Calculated properties

formula; system; theory; remark; E_vac − E_VBM [eV]
Al2SeS; sheet; PBE0@PBE; doubtful; 6.92
silicon phosphide; sheet; r2SCAN; -; 6.03
GeSb2STe3; sheet, εyy = +3%, other strain components zero, y in-plane and ⊥ shortest lattice vector; HSE03; doubtful; 5.44
Ge2SSe; sheet, -1.2% equibiaxial in-plane strain; revTPSS; -; 4.61
ZrTiS2Se2; sheet; r2SCAN; -; 5.72
LaYGeI2; sheet; HSE06@PBE; doubtful; 4.97
InSbSe3; sheet; HSE06@PBE; doubtful; 5.48
In2SeS; sheet; PBE+D3(BJ); doubtful; 6.20
WMoTe4; sheet; HSE06@PBE; -; 4.87
zirconium molybdate; sheet; LAK; -; 9.21
Mo2SSe3; sheet; r²SCAN+rVV10; doubtful; 5.86
boron antimonide; sheet; PBEsol; -; 4.57
antimony trisulfide; sheet, -2% equibiaxial in-plane strain; PBE; -; 6.09
indium monosulfide; sheet, εyy = +1.6%, other strain components zero, y in-plane and ⊥ shortest lattice vector; PBE; -; 6.30
Sc2SSe2; sheet; r2SCAN; -; 6.77
MoSeTe; sheet; PBEsol; doubtful; 5.55
HfZrS4; sheet, +6% equibiaxial in-plane strain; MS2; -; 6.86
ScSnSbS4; sheet; PBEsol; doubtful; 5.23
MgPbO2; sheet, -3% equibiaxial in-plane strain; PBE+D3; doubtful; 3.53
WMoS4; sheet, -2% equibiaxial in-plane strain; LDA; -; 5.99
SnBiSbTe4; sheet; HSE06; doubtful; 5.09
tungsten disulfide; sheet, +1.2% equibiaxial in-plane strain; LDA; -; 5.99
Sc2SSeTe; sheet; PBEsol; -; 5.59
ReNbS2Te2; sheet, +2.4% equibiaxial in-plane strain; PBEsol; doubtful; 4.35